Simulation summary

When a zinc substitutional on silicon in quartz (silicon(IV) oxide) (P3₂21, #154) (q = -2) is calculated with DFT-r2SCAN, the mean QTAIM charge q(O) of 4 atoms 1.9 Å from the centre of the defect is -1.52 e, the mean QTAIM charge q(Si) of 4 atoms 3.1 Å from the centre of the defect is 3.23 e, the mean QTAIM charge q(O) of 5 atoms 3.5 Å from the centre of the defect is -1.63 e, the O Bader charge (one atom, 3.6 Å from the defect center) is -1.63 e and the O Bader charge (one atom, 4.0 Å from the defect center) is -1.63 e.